| Crystal | System | Method | Remark | Shortest Pt–Si bond length between adsorbate and surface [Å] | Shortest Pt_ads–Pt_surf distance [Å] | Platinum–carbon bond length in the adsorbate [Å] | Carbon–oxygen bond length in the adsorbate [Å] |
|---|---|---|---|---|---|---|---|
| Pt(CO) adsorbed on Si-terminated PtSi(011) (axes b < a < c) precovered with 12.7 Pt per nm² | 1.58 nm² cell | rev-vdW-DF2 | the surface itself rearranges; the layer rearranges into a lower form than its reference; the layer is metastable | 2.48 | 2.64 | 1.86 | 1.15 |